DFT results

crystal  symmetry  case  functional  result
B7 N8 Sc1  P-6m2  on the lattice of AlB7N8  PBE+D3(BJ)  average nearest-neighbor distance ⟨dNN⟩ 1.507 Å; average nearest-neighbor distance at the 3-coordinate Sc site 1.507 Å
In1 N5 Sc4  R-3m  +1.5% uniaxial strain along [11-20], other dimensions held  r2SCAN  average nearest-neighbor distance ⟨dNN⟩ 2.262 Å; minimum first-shell coordination distance d_min of In 2.309 Å; longest In–neighbour distance in the first coordination sphere 2.328 Å